First-principles data

orthorhombic Hf<sub>2</sub>FeAl<sub>3</sub> (space group Pmna); r²SCAN; volume 16.4 Å3/atom
rhombohedral Ta<sub>2</sub>Mn<sub>3</sub>Al (space group R-3m); r²SCAN; r2SCAN saturation magnetization μ_0M_s 0.00 T